| Crystal | Symmetry | Theory | Hole mass (in the ab plane) [m_e] |
|---|---|---|---|
| CaBiO2At | I4mm | r2SCAN | 0.42 |